{"formula": "Al2BGaN4", "sg": "I-42m", "xc": "r2SCAN", "lowest optical phonon at the zone centre (negative if imaginary) [cm⁻¹]": 272.5, "mean lattice thermal conductivity at 300 K [W/(m K)]": 77.95, "lattice thermal conductivity across the c axis at 300 K [W/(m K)]": 82.57, "lattice thermal conductivity along the c axis at 300 K [W/(m K)]": 68.70, "mean lattice thermal conductivity at 300 K with a single isotope of each element [W/(m K)]": 81.68}
{"formula": "RuAl7", "sg": "Cmmm", "xc": "HSE06", "lowest optical phonon at the zone centre (negative if imaginary) [cm⁻¹]": 119.8}
{"formula": "As2CaCs2Mg", "sg": "P-4m2", "xc": "r2SCAN", "lowest optical phonon at the zone centre (negative if imaginary) [cm⁻¹]": 51.88, "mean electronic relative permittivity": 5.910, "long-wavelength refractive index (mean over directions)": 2.431}
{"formula": "CdO6Ra2Se", "sg": "Fm-3m", "case": "with the lattice vectors of Ra2ZnSeO6", "xc": "r2SCAN", "lowest optical phonon at the zone centre (negative if imaginary) [cm⁻¹]": 110.2}
{"formula": "SeTe4Zn5", "sg": "Imm2", "xc": "r2SCAN", "lowest optical phonon at the zone centre (negative if imaginary) [cm⁻¹]": 44.84}
{"formula": "AsAu3Te4", "sg": "I-42m", "case": "(001)-plane biaxial strain: +2.25%", "xc": "PET-OMAD-S (machine-learned potential)", "lowest optical phonon at the zone centre (negative if imaginary) [cm⁻¹]": 15.19}
{"formula": "IrTa", "sg": "Cmcm", "xc": "PBEsol", "lowest optical phonon at the zone centre (negative if imaginary) [cm⁻¹]": 101.1, "electron-phonon coupling constant λ": 0.505, "electrons' mean free path at 300 K [nm]": 5.898}
{"formula": "Au2GePdSr", "sg": "Imm2", "xc": "PET-MAD-S 1.6 (machine-learned potential)", "remark": "doubtful: it relaxed to a cell whose proportions differ from the given one's by over 8%", "lowest optical phonon at the zone centre (negative if imaginary) [cm⁻¹]": 31.02}
{"formula": "AsBiLu2", "sg": "R-3m", "case": "under biaxial strain of +2.4% in the (0001) plane, other dimensions fixed", "xc": "PBEsol", "lowest optical phonon at the zone centre (negative if imaginary) [cm⁻¹]": 79.05}
{"formula": "As4Mg3P2Sr3", "sg": "P-62m", "xc": "PET-OMAD-S (machine-learned potential)", "remark": "doubtful: the cells may differ in a second way, such as a distortion that only some of them made, so their differences needn't come from the stated change", "lowest optical phonon at the zone centre (negative if imaginary) [cm⁻¹]": 61.55}
{"formula": "KNbO3", "sg": "Amm2", "case": "under biaxial strain of +1.6% in the (010) plane, other dimensions fixed", "xc": "r2SCAN", "lowest optical phonon at the zone centre (negative if imaginary) [cm⁻¹]": -174.0, "mean electronic relative permittivity": 4.786, "long-wavelength refractive index (mean over directions)": 2.188, "experiment": "unstrained KNbO3 (Amm2): electronic permittivity = 4.69, refractive index = 2.33 (at 633 nm)"}
{"formula": "W2TiMoSe8", "sg": "Pmm2", "case": "+2.25% shear strain between [010] and [100]", "xc": "r²SCAN+rVV10", "lowest optical phonon at the zone centre (negative if imaginary) [cm⁻¹]": 20.94}
{"formula": "GeIn4Sb2Te", "sg": "I-42m", "xc": "PET-MAD-S 1.6+D3(BJ) (machine-learned potential)", "lowest optical phonon at the zone centre (negative if imaginary) [cm⁻¹]": 40.58}
{"formula": "In2O7Si2", "sg": "C2/m", "case": "+2% uniaxial deformation along [001], cell otherwise fixed", "xc": "PBEsol", "lowest optical phonon at the zone centre (negative if imaginary) [cm⁻¹]": 105.9}
{"formula": "LaNb2O8Y", "sg": "I-4", "xc": "PBEsol", "lowest optical phonon at the zone centre (negative if imaginary) [cm⁻¹]": 88.47, "mean electronic relative permittivity": 4.826, "long-wavelength refractive index (mean over directions)": 2.197, "birefringence (extraordinary less ordinary index)": -0.060}
{"formula": "AuCa2P", "sg": "Fm-3m", "xc": "r2SCAN", "lowest optical phonon at the zone centre (negative if imaginary) [cm⁻¹]": 83.94, "mean lattice thermal conductivity at 300 K [W/(m K)]": 1.762, "mean lattice thermal conductivity at 300 K with a single isotope of each element [W/(m K)]": 1.770}